Simulation summary

compound; symmetry; case; theory; remark; result; experimental value
orthorhombic Hf0.5Zr0.5O2(100) slab supported on non-crystalline SiO2; -; "Hf atom (bonded to 6 O at 2.11 to 2.34 Å; 2.0 Å from the defect's centre; 4.0 Å into the orthorhombic Hf0.5Zr0.5O2 from the interface) at an O vacancy (charge 0; 3.0 Å into the orthorhombic Hf0.5Zr0.5O2 from the interface) in a stack"; HSE06 ΔSCF; "atoms' shifts narrowly missed their lab check; one small model of the interface; the alloy is an ordered stand-in; the frozen core made Hf's shifts 21% too large in test molecules"; core-level Hf 4f binding-energy shift (relative to the mean line inside the orthorhombic Hf0.5Zr0.5O2 without the defect) -0.77 eV; -
gas-phase reaction Mg(OiPr)2 → Mg(OiPr) + OiPr; -; -; a collision-limit estimate on ωB97M-V//PBE0-D3(BJ); not checked against measurements; "log10 of an upper bound on the high-pressure rate constant in s⁻¹ (200 °C) -25.4; log10 of an upper bound on the high-pressure rate constant in s⁻¹ (300 °C) -17.6; log10 of an upper bound on the high-pressure rate constant in s⁻¹ (400 °C) -12.2"; -
a-InGaZnO4 at a low density of 5.53 g/cm³; -; Zn atom (bonded to 4 O at 1.92 to 2.19 Å), defect-free, quenched sample 8; HSE06 on r2SCAN geometries; "such values missed their lab check; a learned potential made the glass"; quadrupole coupling C_Q of ⁶⁷Zn 45.5 MHz; -
H-loss channel forming RhF2⁻ in DEA to gaseous RhHF2; -; -; CCSD(T)//ωB97X-D3(BJ); not checked against measurements; thermochemical threshold energy at 0 K -0.55 eV; -
the reaction Ru(EtCp)2* → Ru(EtCp)* + (EtCp)* on Ru(0001); -; -; r2SCAN+rVV10//rev-vdW-DF2; "the same calculation in rev-vdW-DF2 missed its lab check; the path may rise further; only an estimate, as no saddle converged"; "activation barrier from the adsorbed reactant 1.69 eV; energy of the transition state relative to the gas-phase reactant -0.14 eV"; -
Cl-loss channel forming HfCl2(NH2)⁻ in DEA to gaseous HfCl3(NH2); -; -; CCSD(T)//ωB97X-D3(BJ); not checked against measurements; thermochemical threshold energy at 0 K 4.15 eV; -
gaseous Cu(hfac)2; -; from the crystal with space group P-1, 1 formula unit per primitive cell; rev-vdW-DF2; -; "dipole moment 0.00 D; mean Cu-O bond length 1.927 Å"; -
a free-standing (011) film of 8 cation layers cut from polar orthorhombic (Pca21) HfO2; -; polar axis c, with 4 H2O taken up on each face and 1 × (H⁺ taken off on the positive face and H⁺ added on the negative face) per 37 Å² cell; r2SCAN on r2SCAN+rVV10 geometries; "not checked against measurements; rough, as the bare film leaves this phase"; energy change from the bare film (per cell, taking up H2O, negative if favorable) -9.028 eV; -
In-Zn-O in the amorphous phase (In:Zn at. ratio 1:2); -; "O atom (neighbours In at 2.15 Å (which has 4 O), In at 2.17 Å (5 O), In at 2.23 Å (4 O); 4.99 Å from the defect) with the most spin in its sphere at an O vacancy (charge +1; the missing O was bonded to 2 In and 2 Zn; nearest metals Zn at 2.1 Å, Zn at 2.2 Å, In at 2.3 Å, In at 2.6 Å and Zn at 3.3 Å)"; DFT-r2SCAN; "a learned potential made the glass; it may ionize in a larger cell; this form is never the stable one in HSE06"; "net s spin on the atom (in its PAW sphere) 0.013 electrons; net p spin on the atom (in its PAW sphere) 0.132 electrons"; -
the reaction Al(C2H5)(acac)* → Al(C2H5)* + acac* on Al/Rh-terminated RhAl(110); -; acac: acetylacetonate; optB88-vdW//rev-vdW-DF2; this method puts whole depositions too far uphill; reaction energy (each species adsorbed separately) 0.94 eV; -
the gas-phase reaction SiMe3(OtBu) → SiMe3 + OtBu; -; -; PBE0-D3(BJ); not checked against measurements; "bond dissociation enthalpy at 298 K 463.0 kJ/mol; reaction entropy at 298 K and 1 bar 186 J/(mol K)"; -
ordered In0.125Al0.875N; Cm; Zn_Al, an ordered alloy, on the 4b site with 4 N neighbours at a mean 1.90 Å; DFT-r2SCAN; -; "distance from the Zn atom to its nearest neighbour, N (charge 0) 2.01 Å; displacement of the Zn atom from the lattice site (charge 0) 0.05 Å"; -
rock salt zirconium(IV) carbide; -; -; rev-vdW-DF2; not checked against measurements; formation energy -1.0 eV/atom; formation enthalpy -44.4 kcal/mol (298 K)
clean Cu(111); -; "reaction Hf(MeCp)2Me(OMe) → Hf(MeCp)2(OMe)* + Me* (Hf(MeCp)2Me(OMe) = methoxo(methyl)bis(methylcyclopentadienyl)hafnium) at a full inhibitor layer of ethanol (bound by EtOH → C2H5O* + ½ H2; 4.7 per nm²), 1.48 nm² cell"; r2SCAN+rVV10; "not checked against measurements; a product has no bond to the surface, and might desorb; the inhibitors move aside, over an unknown barrier"; reaction energy (from the separated reactants to the adsorbed products) 0.65 eV; -
polar orthorhombic HfO2 (space group 29) with cation-site Sr at 6.25% and compensating O vacancies on 3.12% of the O sublattice; -; (001) film at +2% biaxial strain, one quasi-random Hf30Sr2O62 cell, single domain, axis 1 the long one and 3 along the polarization as counted from fluorite; DFT (LDA); not checked against measurements; "elastic constant C44 85 GPa; elastic constant C55 71 GPa; elastic constant C66 98 GPa"; -
amorphous 4:1:1 indium-gallium-zinc oxide; -; mean spectrum of 8 random O atoms, defect-free, quenched sample 3, 1 eV broadening, energy scale calibrated to ZnO's measured peak; r2SCAN with a full core hole; "not checked against measurements; a learned potential made the glass"; "peak cross-section of the O K-edge absorption (1st of 2 peaks) 1.00 Mb; peak cross-section of the O K-edge absorption (2nd of 2 peaks) 0.73 Mb"; -
reaction Nb(N(CH3)2)5(g) + 2 SiH4(g) → NbSi2(s) + 5 HCN(g) + 13/2 H2(g) + 5 CH4(g); -; -; ωB97M-V with measured sublimation enthalpies and rev-vdW-DF2's formation energy of the solid; this method missed its lab check; reaction enthalpy at 298 K 2.32 eV; -
e + AsH2Br → H + AsHBr+ + 2e (dissociative ionization, gas phase); -; -; CCSD(T)//ωB97X-D3(BJ); not checked against measurements; thermochemical threshold energy at 0 K 11.66 eV; -
loss of one H atom from adsorbed CH2OH to the surface, forming HCHO* and H*, on Si-terminated TaSi2(10-12); -; -; harmonic transition-state theory on rev-vdW-DF2; this method missed its lab check on barriers; "log10 of the forward rate constant in s⁻¹ (200 °C) 6.7; log10 of the forward rate constant in s⁻¹ (300 °C) 7.8; log10 of the forward rate constant in s⁻¹ (400 °C) 8.5"; -
rutile TiO2 with 2 Ti replaced by La and 1 oxygen vacancy in a supercell of 8 formula units; -; lowest arrangement found, stress-free, space group P1, the ideal rutile cell's axes a ≤ b; PBEsol on r2SCAN+rVV10 geometries; "not checked against measurements; the rutile cell is probably only metastable; the rutile cell is partly reconstructed"; "mean Born effective charge of O along a -2.44 e; mean Born effective charge of O along b -2.51 e; mean Born effective charge of O along c -2.83 e"; -
Mo adatom on Au(100); -; -; RPBE; "the same calculation in r2SCAN+rVV10 missed its lab check on metal adatoms; the adatom is metastable, as it's lower once it enters or rearranges the surface; functionals disagree on its spin"; adsorption energy from the free atom (negative if bound) -2.562 eV; -
elementary step Al(CH3CH(CH2)CH3)(ads) → Al(ads) + CH3CH(CH2)CH3(ads) on the mixed Al/Ni-terminated NiAl(110) surface; -; -; rev-vdW-DF2; "this method missed its lab check; the saddle has no imaginary mode on a rigid slab"; activation barrier from the adsorbed reactant 1.49 eV; -
gaseous MoCp(NO); -; name: (cyclopentadienyl)(nitrosyl)molybdenum; B2GP-PLYP-D3(BJ)//ωB97X-D3(BJ); a ground state's spin is unsure; "electronic energy of the singlet relative to the triplet -0.89 eV; electronic energy of the quintet relative to the triplet 0.23 eV"; -
gas-phase dissociative electron attachment e⁻ + HfCl(OMe) → Hf(OMe) + Cl⁻; -; -; r2SCAN-D4//ωB97X-D3(BJ); "not checked against measurements; the spin-orbit correction may lower a closed shell slightly too much"; thermochemical threshold energy at 0 K 1.70 eV; -
the gas-phase reaction WCl4 + NH3 → WCl3(NH2) + HCl; -; -; transition-state theory on ωB97M(2)//PBE0-D3(BJ); "not checked against measurements; the barrier from the reactants' complex may be much higher"; "log10 of the rate per molecule in s⁻¹ under 100 Pa of the co-reactant (200 °C) -1.8; log10 of the rate per molecule in s⁻¹ under 100 Pa of the co-reactant (300 °C) -0.8; log10 of the rate per molecule in s⁻¹ under 100 Pa of the co-reactant (400 °C) -0.1"; -
the gas-phase dissociative electron attachment e⁻ + MgCl(SMe) → MgCl + SMe⁻; -; -; PBE0-D3(BJ)//ωB97X-D3(BJ); not checked against measurements; thermochemical threshold energy at 0 K 1.34 eV; -
the bcc W(110) / MnP-type PtSi(010) junction; -; listed from the bottom up, matched at 14:3 surface cells, strained by up to 1.8%, each crystal's close-packed rows turned from the last one's by 6°; r2SCAN + Landauer transport; "this method missed its lab check on sharp joins of pure metals; an idealized interface; a lower structure may exist"; "specific resistance 3.04 fΩ m²; mean electron reflection probability (incident from the lower W) 74.3 %; mean electron reflection probability (incident from the upper PtSi) 51.4 %; Landauer conductance per area 0.2068 ×10¹⁵ S/m²"; -
amorphous 4:2:3 indium-gallium-zinc oxide; -; "O atom (bonded to 2 In and 1 Ga; 3.23 Å from the defect) at an O vacancy holding two H (charge 0; as two H on metals; the missing O was bonded to 4 In; nearest metals In at 2.1 Å, In at 2.2 Å, In at 2.6 Å, In at 2.6 Å and In at 3.3 Å)"; HSE06 on r2SCAN geometries; "such values missed their lab check; a learned potential made the glass"; quadrupole coupling C_Q of ¹⁷O 5.61 MHz; -
In-Zn-O in the amorphous phase (In:Zn at. ratio 1:1); -; "O atom (of a hydroxyl; neighbours Zn at 2.02 Å (which has 4 O), In at 2.19 Å (6 O); H at 0.993 Å; 0.99 Å from the defect) at interstitial H (charge -1; as a hydroxyl; nearest metals Zn at 2.5 Å, Zn at 2.5 Å, Zn at 2.6 Å, In at 2.6 Å and In at 2.6 Å)"; r2SCAN ΔSCF; "a learned potential made the glass; metals trap two of the electrons, and in HSE06 such forms are almost never as stable as charge +1; without the cell's charged background, about 0.2 eV higher per unit of positive charge"; core-level O 1s binding-energy shift (relative to its element's mean in the defect-free film) 0.44 eV; -
reaction CO* → C* + O* on Si-terminated C54-TiSi2(111); -; -; harmonic transition-state theory on r2SCAN+rVV10//rev-vdW-DF2; "the same calculation in rev-vdW-DF2 missed its lab check on barriers; the surface itself rearranges; a much lower path may exist; only an estimate, as no saddle converged"; "log10 of the forward rate constant in s⁻¹ (200 °C) 1.4; log10 of the forward rate constant in s⁻¹ (300 °C) 3.3; log10 of the forward rate constant in s⁻¹ (400 °C) 4.5; log10 of the backward rate constant in s⁻¹ (300 °C, per site at unit coverages) -5.2; log10 of the reaction probability per collision from the gas (300 °C) -1.0"; -
product adduct in the gas-phase ligand-exchange reaction of Rh(CH2CHCH2)3 with AlH3 to give RhH(CH2CHCH2)2 and AlH2(CH2CHCH2); -; singlet; ωB97X-D3(BJ); -; "Rh-C distance (bond that the reaction breaks) 3.88 Å; Rh-C Mayer bond order (bond that the reaction breaks) 0.00; Al-H distance (bond that the reaction breaks) 1.80 Å; Al-H Mayer bond order (bond that the reaction breaks) 0.47; Rh-H distance (bond that the reaction forms) 1.68 Å; Rh-H Mayer bond order (bond that the reaction forms) 0.45"; -
monoclinic gallium sesquioxide; -; Mg_Ga, charge +1, spin 1, on the Ga site with 6 O at a mean 2.00 Å, about C1 symmetry, nucleus: Mg with 6 O at 1.99 to 2.15 Å, part of the defect, 2.15 Å from the atom with the most spin; DFT-HSE06; -; "quadrupole coupling eQVzz/h of ²⁵Mg 5.78 MHz; field-gradient asymmetry η 0.67; net spin on the atom (in its Voronoi cell) -0.006 electrons; net s spin on the atom (in its PAW sphere) -0.001 electrons; net p spin on the atom (in its PAW sphere) -0.002 electrons; net d spin on the atom (in its PAW sphere) -0.001 electrons"; -